Calculated properties

| Formula | Symmetry | Theory | Remark | Result |
|---|---|---|---|---|
| Hf2Zr4BC3 | #5 | PBEsol | doubtful: it relaxed to a cell whose proportions differ from the given one's by over 8% | formation energy -0.69 eV/atom |
| BaGa2O4 | #40 | PBEsol | - | mean electronic relative permittivity 3.513; long-wavelength refractive index (mean over directions) 1.874 |